DFT results

trigonal MgCdZn$_2$S$_4$ (space group P3m1, trigonal), (0001) biaxial strain, ε = +1% | hybrid DFT (HSE06) | calculated direct band gap 2.649 eV
CaHgF2I2 (space group R-3m) | RPBE | calculated direct band gap 2.583 eV
trigonal lithium thiogallate (space group P3m1, trigonal) | GW (G0W0@PBE) | calculated direct band gap 2.078 eV; vs experiment: LiGaS2 (Pna21): band gap = 4.15 eV
orthorhombic Sn$_2$BiTaO$_6$ (space group Pmm2, orthorhombic) | HSE06@PBE | calculated direct band gap 2.700 eV
monoclinic InGa$_2$AlP$_4$ (space group Cm, monoclinic), (010) biaxial strain, ε = -2% | HSE06@PBE | calculated direct band gap 2.225 eV
wurtzite SiGe | hybrid DFT (HSE06) | calculated direct band gap 1.127 eV
orthorhombic Cd$_4$PTe$_2$Br (space group Pmm2, orthorhombic), uniaxial strain ∥ [100]: +1.6% | HSE03 | calculated direct band gap 0.941 eV
tetragonal GeTi$_3$O$_8$ (space group P-4m2, tetragonal) | GW (G0W0@PBEsol) | calculated direct band gap 4.064 eV